Calculated properties

1. In1 O3 Sc1 (R32, #155): SevenNet-0 (machine-learned potential) VRH shear modulus G 59.70 GPa, aggregate Young's modulus Y (VRH) 159.2 GPa, second-order elastic constant C<sub>11</sub> 257.2 GPa, second-order elastic constant C<sub>12</sub> 140.7 GPa, second-order elastic constant C<sub>13</sub> 111.0 GPa, second-order elastic constant C<sub>33</sub> 209.6 GPa
2. Bi1 I4 Li1 (Imma, #74), -1% isotropic strain within the (001) plane: PBE (remark: doubtful) harmonic mean of the directional hole effective masses 1.405 mₑ
3. Al1 In1 O3 (P6<sub>3</sub>/mmc, #194), external pressure of 3 GPa: PBEsol (remark: without LO-TO splitting) highest Γ-point phonon frequency 778 cm-1
4. Mo2 Re2 S5 Se3 (Pm, #6): PBE+D3(BJ) electronic density of states near the Fermi level (within about 0.4 eV) 0.425 states/eV per atom
5. Na2Cd3Te4 (P-43m): PBEsol atomic volume 34 Å^3/atom
6. Al2 Ir1 Ta1 (I-4m2, #119), ε = +2.4% along [110], all other strain components zero: PBE calculated band-gap energy 0.0 eV
7. Hf3 N4 Zr1 (Cmmm, #65), [001] axis strained uniaxially by +1.5%: PBE longest Zr–X distance (X = first-shell neighbor) 2.317 Å, average transverse strain -0.419 %
8. C1 N1 Zr2 (Fmmm, #69): SevenNet-l3i5 (machine-learned potential) energy relative to the Pmmn ordering 2.082 meV atom⁻¹
9. ZrSSe (R3m): GFN1-xTB (tight binding) (remark: doubtful: it relaxed to a cell whose proportions differ from the given one's by over 8%) atomic volume 22 Å^3/atom
10. rhombohedral LaAlO3 (R-3c), +2.25% uniaxial strain along [11-20], other dimensions held: PBE CBM effective mass 0.75 mₑ
11. Mo1 N2 Ti1 (R-3m, #166): PET-OMat-S (machine-learned potential) VRH shear modulus G 95.06 GPa, aggregate Young's modulus Y (VRH) 259.0 GPa, second-order elastic constant C<sub>11</sub> 434.9 GPa, second-order elastic constant C<sub>12</sub> 236.9 GPa, second-order elastic constant C<sub>13</sub> 276.0 GPa, second-order elastic constant C<sub>33</sub> 374.6 GPa
12. SrTi2B2O7 (R32), +3% uniaxial strain along [11-20]: PBE net magnetization 0.2 μB/atom
13. Mg3 S4 Zn1 (Pm-3m, #221): HSE06@PBE calculated lowest direct bandgap 1.271 eV
14. lead silicofluoride (R-3, #148), -1% isotropic strain within the (10-10) plane: LDA E<sub>strain</sub> 0.462 meV atom⁻¹, mean in-plane normal stress in the tension-positive convention -0.439 GPa
15. cubic Laves phase ScAl<sub>2</sub>: WC frequency of the lowest Γ-point optical mode (negative values denote imaginary frequencies) 158.6 cm-1
16. Ag1 Cu1 Hg1 I4 (P222, #16): PBE (remark: without LO-TO splitting) highest Γ-point phonon frequency 126 cm-1
17. cubic perovskite europium(II) titanate, [110] axis strained uniaxially by -1%: PBE ρ<sub>calc</sub> 6.823 g/cc, mean nearest-neighbour (NN) spacing 2.118 Å, shortest O nearest-neighbour distance 1.957 Å, longest O–X distance (X = first-shell neighbor) 1.968 Å, average transverse strain 0.275 %; vs experiment: unstrained EuTiO3 (perovskite type, Pm-3m): density = 6.952 g/cm³ (X-ray cell volume)
18. M'-yttrium orthotantalate (P2/c, #13): PBE CBM effective mass 1.84 mₑ
19. Ga3 P1 Sb2 (Imm2, #44), -1.2% isotropic strain within the (010) plane: WC E<sub>strain</sub> 3.233 meV atom⁻¹, mean in-plane normal stress in the tension-positive convention -1.603 GPa
20. Ge4 S1 Se1 Te2, sheet, biaxial in-plane strain ε = +1%: LDA harmonic mean of the directional hole effective masses 0.119 mₑ, E<sub>strain</sub> 1.773 meV atom⁻¹, avg. in-plane σ<sub>2D</sub> (tension > 0) 1.486 N/m
21. lanthanum orthotantalate (P-4m2, #115): LDA (VWN) CBM effective mass 0.81 mₑ
22. Ag1 Te1 (Fm-3m, #225): PBE ΔH<sub>f</sub> 0.0 eV atom⁻¹
23. anti-CdCl2-type dicesium oxide (R-3m, #166), +1% isotropic strain within the (0001) plane: PBEsol ε<sub>⊥</sub> (normal to the (0001) plane) -0.622 %
24. Al1 As2 Ga2 Sb1 (P3m1, #156), +3% isotropic strain within the (10-10) plane: r²SCAN (remark: doubtful: it includes the strain energy of another functional's geometry) E<sub>strain</sub> 16.37 meV atom⁻¹